## TaNbSn4 (I4/mcm)
r2SCAN results
length of lattice vector a: 6.904 Å
unit cell dimension c: 11.40 Å

## tetragonal MoTa2O6 (#136)
PET-MAD-S 1.6 (machine-learned potential) results
bulk modulus: 233 GPa

## two-layer pseudowollastonite (CaSiO3), Bi_Si (site 1 of 2), 1 out of 6
r2SCAN results
length of lattice vector a: 11.85 Å
lattice constant b: 6.803 Å
unit cell dimension c: 10.87 Å
average distance from the dopant site to its 4 nearest neighbors: 2.076 Å
ΔV/V (per-atom volumes): 3.576 %

## monoclinic GaInScN3 (#12), Al_Ga (site 1 of 2), 1 out of 4
WC results
calculated widest DOS gap near the Fermi level EF: 1.565 eV
calculated energy gap between occupied and unoccupied states: 1.565 eV